We ran r2SCAN ΔSCF on r2SCAN+rVV10 geometries on an O atom (in C4H10AlO4; bonded to 2 O) of the adsorbed product of the step O-AlMe(OiPr)* + O3 → O-Al(OiPr)(CH2-OOOH)* (earlier: AlMe2(OiPr) monomer binds at O-H and loses Me as CH4) on OH-terminated α-cristobalite SiO2(101) bearing 4.9 single Si–OH groups per square nanometer (coverage 0.61 per nm²) (remark: its lab check passed, but had no case like this; the product may have lower forms) and found that its initial-state O 1s chemical shift referenced to the substrate signal is 3.53 eV.